Calculated properties

crystal; symmetry; functional; vibrational contribution to the free energy at 50 K [meV per atom]; vibrational contribution to the free energy at 100 K [meV per atom]; vibrational contribution to the free energy at 200 K [meV per atom]; vibrational contribution to the free energy at 298 K [meV per atom]; vibrational contribution to the free energy at 600 K [meV per atom]; vibrational contribution to the free energy at 1000 K [meV per atom]
CaCu4Al8; I4/mmm, #139; r2SCAN meta-GGA; 41; 39; 26; 3; -108; -315
Rb3CrCl6; R-3c; r²SCAN+U+rVV10; 26; 20; -4; -39; -191; -451
Y3Pd2Si3; Cmcm, #63; r2SCAN meta-GGA; 33; 30; 12; -17; -147; -379
PrRhSn; P-62m, #189; r2SCAN meta-GGA; 20; 14; -12; -50; -211; -485
Ba6Ru3O14; P3; r2SCAN meta-GGA; 49; 45; 29; 3; -114; -327
GeSiAsP; P3m1, #156; r²SCAN+rVV10; 46; 43; 29; 6; -105; -310
Sr3ScP3; Pnma, #62; r²SCAN+rVV10; 32; 28; 9; -20; -153; -388
BaSrMgWO6; F-43m, #216; r2SCAN meta-GGA; 60; 58; 46; 26; -71; -257
Ni2Si; Pnma; r2SCAN meta-GGA; 45; 43; 31; 9; -98; -298
K2CrCl5·H2O; Pnma, #62; r²SCAN+U; 83; 79; 61; 34; -86; -298
Mg2P2Se6; R-3, #148; r²SCAN+rVV10; 38; 34; 15; -13; -141; -369
SbTe; P-3m1; r²SCAN+rVV10; 15; 7; -25; -70; -249; -548
TaRu3; Pm-3m; r2SCAN meta-GGA; 27; 24; 4; -27; -166; -410
Sn2WO5; P21/c, #14; r²SCAN+rVV10; 60; 57; 44; 22; -81; -273
Ba2InO3Br; P4/nmm; r2SCAN meta-GGA; 37; 33; 14; -16; -147; -379
RbScO2; R-3m, #166; r2SCAN meta-GGA; 53; 51; 39; 20; -80; -269